When a surface Ru atom (bonded to O and 9 Ru, and to N of the adsorbate; 1.0 Å below the adsorbate-free surface's top heavy atom; one of 2 alike) beside intact adsorbed Mo(NtBu)2(NMe2)2 on Ru(0001) with one hcp-bound O atom per four top-layer Ru atoms (2×2 periodicity) (coverage 0.57 × 10¹⁴ cm⁻²) is calculated with r2SCAN on r2SCAN+rVV10 geometries, the Bader atomic charge q(Ru) in the electronic ground state is 0.36 e and the final-state Bader charge of Ru, including the core-hole charge is 0.04 e. When the homogeneous gas-phase protolytic reaction between SiF4 and (CH3)2NNH2 producing SiF3NHN(CH3)2 and HF is calculated with transition-state theory with Eckart tunneling on PW6B95-D3(BJ)//ωB97X-D3(BJ) (remark: the same calculation in ωB97M-V missed its lab check on rates), the log₁₀ of the second-order rate constant (cm³ molecule⁻¹ s⁻¹) in the infinite-pressure limit at 100 °C is -29.2, the log₁₀ of the second-order rate constant (cm³ molecule⁻¹ s⁻¹) in the infinite-pressure limit at 200 °C is -26.1, the log₁₀ of the second-order rate constant (cm³ molecule⁻¹ s⁻¹) in the infinite-pressure limit at 300 °C is -24.1 and the log₁₀ of the second-order rate constant (cm³ molecule⁻¹ s⁻¹) in the infinite-pressure limit at 400 °C is -22.6. We ran LAK on r2SCAN geometries on a Zn atom (bonded to 4 O; 3.65 Å from the defect) at an O vacancy with one H 4.0 Å away (charge -1; as H on metal; the missing O was bonded to 1 Ga and 2 Zn; the metals nearest to the vacant site are Zn at 1.4 Å, Zn at 1.7 Å, Ga at 2.1 Å, Ga at 3.1 Å and Zn at 3.2 Å) in amorphous gallium zinc oxide with an atomic Ga:Zn ratio of 1:2 (remark: such values missed their lab check; a learned potential made the glass; metals trap two of the electrons, and in HSE06 such forms are almost never as stable as charge +1) and found that its ⁶⁷Zn quadrupole coupling C_Q (eQV_zz/h) is 19.5 MHz. When an O atom (neighbours Ga at 1.85 Å (which has 4 O), In at 2.10 Å (4 O), In at 2.49 Å (6 O)) in amorphous In-Ga-Zn-O (In:Ga:Zn = 4:1:1) (non-defective cell, melt-quench realization 7, spectrum broadened by 1 eV, photon energies calibrated using the experimental ZnO peak) is calculated with r2SCAN with half a core hole (remark: such values missed their lab check; a learned potential made the glass), the X-ray absorption onset E_onset at the O K edge (0.25 Mb criterion) is 531.46 eV, the O K-edge absorption centroid position in the 528–548 eV window is 538.26 eV, the O K-edge XAS peak position (1st of 2 peaks) is 534.1 eV and the O K-edge absorption peak energy (2nd of 2 peaks) is 540.3 eV.